HISS gives CaIrN [P4_2/mmc] (remark: doubtful: it relaxed to a cell whose proportions differ from the given one's by over 8%) a volume of 16.5 Å³ per atom.
r2SCAN predicts that BiInS3 [P21/m] (+1.6% biaxial strain in the (010) plane) has a lowest optical phonon at the zone centre (negative if imaginary) of 41.24 cm⁻¹, a mean electronic relative permittivity of 8.445 and a long-wavelength refractive index (mean over directions) of 2.906.
r2SCAN+rVV10 gives GeSc2Te4 [R-3m] a lowest optical phonon at the zone centre (negative if imaginary) of 44.30 cm⁻¹.
PBEsol on HSE06 bands + spin-orbit coupling gives CsHf2N3 [P-3m1] an electron mobility at 300 K (mean over directions) of 148.5 cm²/(V s), an electron mobility at 300 K (in the basal plane) of 183.7 cm²/(V s) and an electron mobility at 300 K (along c) of 78.03 cm²/(V s).
PBEsol+D3(BJ) predicts that CdSn3O4 [Amm2] has a density of states within about 0.2 eV of the Fermi level of 0.078 states/eV per atom.
MACE-MPA-0 (machine-learned potential) gives Ba2AuN [R-3m] (remark: without LO-TO splitting) a highest zone-center phonon frequency of 276 cm⁻¹.
PBEsol predicts that Rb2PdSeS [C2/m] has a bulk modulus of 32 GPa.
r2SCAN gives ZrIrRhNi [Pmmm] a resistivity at 300 K of 15.4 μΩ cm.
HSE06 gives LaCoNiB2 [I-4m2] a formation energy of -0.31 eV per atom.
LDA gives TiVC2 [R-3m] a resistivity times mean free path, ρλ (in the basal plane) of 10.86 10⁻¹⁶ Ω m² and a resistivity times mean free path, ρλ (along c) of 9.958 10⁻¹⁶ Ω m².
r2SCAN+D3(BJ) gives TaSnSSe3 [P3m1] ([11-20], [1-100] shear strain component = +4.5%) a lowest optical phonon at the zone centre (negative if imaginary) of 21.74 cm⁻¹.
PBEsol predicts that rocksaline MgMoN2 (under biaxial strain of +3% in the (0001) plane) has a strain normal to the (0001) plane of -0.955 %.
PBEsol predicts that YMoN3 [Ama2] (under biaxial strain of +0.75% in the (010) plane) has a volume of 14.5 Å³ per atom.
PBEsol predicts that TaAuNi2 [I4/mmm] has a density of states within about 0.2 eV of the Fermi level of 1.026 states/eV per atom, a mean Fermi velocity of 1.844 10⁵ m/s, a shear modulus (Hill average) of 68.58 GPa, a Young's modulus (Hill average) of 187.4 GPa, an elastic constant C11 of 309.1 GPa and an elastic constant C12 of 192.7 GPa.
r2SCAN gives CsCo2P2 [I4/mmm] a density of states within about 0.2 eV of the Fermi level of 0.445 states/eV per atom.
SevenNet-0 (machine-learned potential) predicts that Mg4SiGeO8 [I-4] has a formation energy of -2.57 eV per atom.